Formula & Space group & System & Theory & Remark & Result \\
\hline
α-Al2O3 & R-3c & F on O's site next to a vacancy of Al, in its lowest form at each charge & HSEsol & not checked against measurements & relaxation volume for q = -1, E$_F$ at the VBM 3.4 Å³; relaxation volume (charge state -1, electron reservoir at the CBM) -4.5 Å³ \\
bare TiN(100) & - & ordered monolayer of the carboxylic acid C13H26O2 (R-COOH → RCOO* + ½ H2, R = dodecyl), 3.2 molecules per nm², 2 per cell & r²SCAN+rVV10 on rev-vdW-DF2 geometries & not checked against measurements & ΔE$_{rxn}$ per molecule (vs uncoated surface + gas, negative if favourable) -3.39 eV; work function Φ of the uncoated substrate 2.79 eV \\
bare Mo(110) & - & reaction Mo(NtBu)2(NMe2)2 → Mo(NtBu)(NMe2)2* + NtBu* (Mo(NtBu)2(NMe2)2 = bis(tert-butylimido)bis(dimethylamido)molybdenum) at a full inhibitor layer of pyridine (bound by pyridine → C5H4N* + ½ H2; 4.6 per nm²), less one molecule per cell,, 1.54 nm² cell, gas at 10 Pa & transition-state theory on optB88-vdW//r²SCAN+rVV10 & not checked against measurements; from a constrained structure, not a true saddle; its electronic state is in doubt; the final products' energy is unknown; the inhibitors move aside, over an unknown barrier; with estimated vibrations & log10 of the site-normalized net reaction rate in s⁻¹ at 150 °C, with competing channels neglected -52.7; log10 of the site-normalized net reaction rate in s⁻¹ at 250 °C, with competing channels neglected -43.8; log10 of the site-normalized net reaction rate in s⁻¹ at 350 °C, with competing channels neglected -37.8 \\
the aqueous cleavage of the Si-N bond of Si(SiH3)(NH2)2-NHSiH3 (a cluster model of silicon-rich nitride) by F⁻ & - & 3 further explicit waters, etchant at 1 mol/L, associative path & ωB97M-V/C-PCM//B3LYP-D4 & this method missed its lab check; the vibrations don't confirm a saddle; ωB97M-V's Si-N barriers are far below those from measured etch rates & Gibbs free energy of activation ΔG‡ at 25 °C for the greatest climb from the reactants or any previously reached minimum 83.8 kJ mol⁻¹; log₁₀(k$_{TST}$/s⁻¹) per bond (25 °C, [etchant] = 1 M) -1.9 \\